With r2SCAN, we obtain for cobalt on the yttrium site (CoY) in YAG (yttrium aluminum garnet) (remark: this charge state isn't settled) a Bader charge of the Co atom in charge state +3 of 1.70 e, a Bader charge of the Co atom in charge state +2 of 1.69 e and a Bader charge of the Co atom in charge state +1 of 1.73 e.
With r2SCAN+rVV10, we obtain for Co on Bi's site in rhombohedral Bi2Te3 (space group R-3m) a Bader charge of the Co atom in charge state -1 of 0.66 e and a Bader charge of the Co atom in charge state -2 of 0.41 e.